Simulation summary

According to r2SCAN meta-GGA, the (101) surface plane of Co7 Fe3 (C2/m, #12) has a surface formation energy of 2.5 J m⁻².

According to r2SCAN+rVV10, Pnma Ni$_{2}$Ge (101) on I4/mmm WSi$_{2}$ (110) has a work of separation (WoS) of 3.89 J m⁻², a shortest distance across the interface of 2.21 Å and a contact potential V$_{c}$ of 0.474 eV.

At the r2SCAN+rVV10 with HSE06 band edges level, R32 Ni$_{3}$Se$_{2}$ (11$\bar{2}$0) on a R$\bar{3}$m ScAlCO (01$\bar{1}$2) substrate, coincidence cell 2 (remark: this method failed a lab check: a barrier's change between two metals on one substrate) shows an n-type SBH of 0.966 eV and a p-type SBH of 0.203 eV.

At the r2SCAN+rVV10 with HSE06 band edges level, Fm$\bar{3}$m TmN (100)/P4$_{2}$/mnm MgTa$_{2}$O$_{6}$ (100) (remark: 4f levels left out) shows a barrier height for holes going from TmN to MgTa$_{2}$O$_{6}$ of 4.36 eV and a barrier height for electrons going from MgTa$_{2}$O$_{6}$ to TmN of 0.851 eV.

According to r2SCAN+rVV10, Pnma Ni$_{2}$Si (100) on P4/nmm BiOI (001) has a shortest distance across the interface of 2.48 Å and an interfacial dipole energy of 0.171 eV.

According to r2SCAN+rVV10, Fm-3m CoSi2(110) on Pca21 ZrO2(110) (remark: this method failed a lab check: work of separation) has a work of separation (WoS) of 1.81 J m⁻².

According to r2SCAN+rVV10, I4/mmm Gd$_{2}$BiO$_{2}$ (001) on Pnma GdScO$_{3}$ (001) has a shortest distance across the interface of 2.31 Å and an interfacial dipole energy of 1.59 eV.

At the r2SCAN+rVV10 level, Fm$\bar{3}$m PbS (100) on Pm$\bar{3}$m SrTiO$_{3}$ (100) shows a work of separation (WoS) of 0.625 J m⁻², a shortest distance across the interface of 2.62 Å and an interfacial dipole energy of -0.0591 eV.

At the r2SCAN+rVV10 level, P2$_{1}$/m HfTe$_{3}$ (001) on Imma Zn$_{2}$SnO$_{4}$ (001) [spinel (100)] (remark: this method failed a lab check: work of separation) shows a work of separation (WoS) of 0.433 J m⁻².

At the r2SCAN+rVV10 with HSE06 band edges level, P6$_{3}$/mmc WSe$_{2}$ (0001)/Fdd2 Ag$_{2}$O$_{3}$ (010) shows a barrier height for holes going from WSe$_{2}$ to Ag$_{2}$O$_{3}$ of 1.15 eV and a barrier height for electrons going from Ag$_{2}$O$_{3}$ to WSe$_{2}$ of 0.869 eV.

At the r2SCAN+rVV10 with HSE06 band edges level, Fm-3m Rh(111) on C2/c Y2SiO5(11-1) (remark: this method failed a lab check: a barrier's change between two metals on one substrate) shows an n-type SBH of 2.91 eV and a p-type SBH of 3.65 eV.

At the r2SCAN meta-GGA level, Al1 Si1 Ti6 (P$\bar{6}$m2, #187) shows a formation energy from the elements of -0.4 eV per atom.

At the r2SCAN+rVV10 level, Pm$\bar{3}$m Ti$_{3}$InN (110) on I$\bar{4}$3d Bi$_{4}$Si$_{3}$O$_{12}$ (110) shows a shortest distance across the interface of 1.78 Å and an interfacial dipole energy of -0.736 eV.

At the r2SCAN+rVV10 level, Pbcn Mo$_{2}$C (010) on Fd$\bar{3}$m HfW$_{2}$ (111) shows a work of separation (WoS) of 5.37 J m⁻², a shortest distance across the interface of 2.17 Å and a contact potential V$_{c}$ of -0.908 eV.

At the r2SCAN+rVV10 with HSE06 band edges level, P6$_{3}$/mmc Ta$_{4}$AlC$_{3}$ (0001) on an Ima2 Ca$_{2}$Ga$_{2}$O$_{5}$ (110) substrate (remark: this method failed a lab check: a barrier's change between two metals on one substrate) shows an n-type SBH of 0.759 eV and a p-type SBH of 3.25 eV.

According to r2SCAN+rVV10, P42/mnm V8N(100) on I-42d CuGaTe2(110) has a shortest distance across the interface of 2.31 Å and an interfacial dipole energy of 0.735 eV.